DFT results

C28H26N2Te2 (space group P-1); r2SCAN+rVV10; splitting of the top two valence bands 0.03 eV